Cu8Si3Ge [I4mm, no. 107]; DFT-HSE06 (remark: doubtful: it includes the strain energy of another functional's geometry); formation energy referenced to the P4/nmm phases of Cu2Ge and Cu2Si: 3.848 meV/atom